Crystal  Case  Method  Third- to second-order force ratio F_3/F_2 in percent at classical thermal displacements  Percentage share of four-phonon interactions in the scattering of heat-conducting phonons  Wigner coherence term as a percentage of total κ_L
paratellurite (tellurium(IV) oxide)  at 600 K  r2SCAN  21  15  28